Simulation summary

* Ag<sub>2</sub>CdSiTeS<sub>3</sub> in Cm, monoclinic: r2SCAN rms displacement u<sub>rms</sub> of Si along [100] at T = 298 K 0.103 angstrom, b-axis RMS displacement of Si at 298 K 0.102 angstrom, rms displacement of Si along c at 298 K 0.105 angstrom, rms displacement u<sub>rms</sub> of Te along [100] at T = 298 K 0.116 angstrom, b-axis RMS displacement of Te at 298 K 0.153 angstrom, rms displacement of Te along c at 298 K 0.131 angstrom
* Sr<sub>2</sub>YGaS<sub>5</sub> (strontium yttrium gallium sulfide) in Cmc2<sub>1</sub>, orthorhombic: r2SCAN rms displacement u<sub>rms</sub> of Ga along [100] at T = 298 K 0.088 angstrom, b-axis RMS displacement of Ga at 298 K 0.101 angstrom, rms displacement of Ga along c at 298 K 0.099 angstrom, rms displacement u<sub>rms</sub> of S along [100] at T = 298 K 0.090 angstrom, b-axis RMS displacement of S at 298 K 0.102 angstrom, rms displacement of S along c at 298 K 0.099 angstrom
* PbBi<sub>2</sub>CdO<sub>6</sub> (lead bismuth cadmium oxide) in R3, rhombohedral: r2SCAN rms displacement of Pb along c at 298 K 0.089 angstrom, u<sub>rms</sub> of Pb perpendicular to c at 298 K 0.082 angstrom, rms displacement of Bi along c at 298 K 0.094 angstrom, u<sub>rms</sub> of Bi perpendicular to c at 298 K 0.098 angstrom, rms displacement of Cd along c at 298 K 0.100 angstrom, u<sub>rms</sub> of Cd perpendicular to c at 298 K 0.093 angstrom
* Cu<sub>2</sub>ZnGeTe<sub>2</sub>S<sub>2</sub> in C2, monoclinic: r2SCAN rms displacement u<sub>rms</sub> of Cu along [100] at T = 298 K 0.120 angstrom, b-axis RMS displacement of Cu at 298 K 0.125 angstrom, rms displacement of Cu along c at 298 K 0.123 angstrom, rms displacement u<sub>rms</sub> of Zn along [100] at T = 298 K 0.114 angstrom, b-axis RMS displacement of Zn at 298 K 0.112 angstrom, rms displacement of Zn along c at 298 K 0.111 angstrom
* HgCd4Te5 in R3m: r²SCAN+rVV10 rms displacement of Hg along c at 298 K 0.222 angstrom, u<sub>rms</sub> of Hg perpendicular to c at 298 K 0.206 angstrom, rms displacement of Cd along c at 298 K 0.173 angstrom, u<sub>rms</sub> of Cd perpendicular to c at 298 K 0.165 angstrom, rms displacement of Te along c at 298 K 0.155 angstrom, u<sub>rms</sub> of Te perpendicular to c at 298 K 0.148 angstrom
* CoPO4 in C2221: r²SCAN+U rms displacement u<sub>rms</sub> of O along [100] at T = 298 K 0.165 angstrom, b-axis RMS displacement of O at 298 K 0.157 angstrom, rms displacement of O along c at 298 K 0.149 angstrom
* LiBaAgGeS<sub>4</sub> in I-4, tetragonal: r2SCAN rms displacement of Li along c at 298 K 0.178 angstrom, u<sub>rms</sub> of Li perpendicular to c at 298 K 0.134 angstrom, rms displacement of Ag along c at 298 K 0.218 angstrom, u<sub>rms</sub> of Ag perpendicular to c at 298 K 0.139 angstrom, rms displacement of Ba along c at 298 K 0.102 angstrom, u<sub>rms</sub> of Ba perpendicular to c at 298 K 0.108 angstrom
* YAgTe<sub>2</sub>O<sub>8</sub> in I-4, tetragonal: r2SCAN rms displacement of Ag along c at 298 K 0.097 angstrom, u<sub>rms</sub> of Ag perpendicular to c at 298 K 0.100 angstrom, rms displacement of Y along c at 298 K 0.081 angstrom, u<sub>rms</sub> of Y perpendicular to c at 298 K 0.079 angstrom, rms displacement of Te along c at 298 K 0.091 angstrom, u<sub>rms</sub> of Te perpendicular to c at 298 K 0.075 angstrom
* CdS (cadmium sulfide) in R3m, rhombohedral: r²SCAN+rVV10 rms displacement of Cd along c at 298 K 0.145 angstrom, u<sub>rms</sub> of Cd perpendicular to c at 298 K 0.137 angstrom, rms displacement of S along c at 298 K 0.129 angstrom, u<sub>rms</sub> of S perpendicular to c at 298 K 0.124 angstrom
* berthierite (FeSb<sub>2</sub>S<sub>4</sub>) in Pnma, orthorhombic: r2SCAN rms displacement u<sub>rms</sub> of Fe along [100] at T = 298 K 0.116 angstrom, b-axis RMS displacement of Fe at 298 K 0.115 angstrom, rms displacement of Fe along c at 298 K 0.112 angstrom, rms displacement u<sub>rms</sub> of Sb along [100] at T = 298 K 0.121 angstrom, b-axis RMS displacement of Sb at 298 K 0.096 angstrom, rms displacement of Sb along c at 298 K 0.111 angstrom
* As<sub>2</sub>Se<sub>2</sub>S in C2/m, monoclinic: r²SCAN+rVV10 rms displacement u<sub>rms</sub> of As along [100] at T = 298 K 0.137 angstrom, b-axis RMS displacement of As at 298 K 0.107 angstrom, rms displacement of As along c at 298 K 0.137 angstrom, rms displacement u<sub>rms</sub> of Se along [100] at T = 298 K 0.118 angstrom, b-axis RMS displacement of Se at 298 K 0.100 angstrom, rms displacement of Se along c at 298 K 0.143 angstrom
* In3CrF6 in R-3: r²SCAN+U rms displacement of In along c at 298 K 0.235 angstrom, u<sub>rms</sub> of In perpendicular to c at 298 K 0.156 angstrom, rms displacement of Cr along c at 298 K 0.143 angstrom, u<sub>rms</sub> of Cr perpendicular to c at 298 K 0.114 angstrom, rms displacement of F along c at 298 K 0.190 angstrom, u<sub>rms</sub> of F perpendicular to c at 298 K 0.153 angstrom